According to HISS, Hg2Zn3SeTe4 [R3m] has a theoretical band gap of 0.79 eV.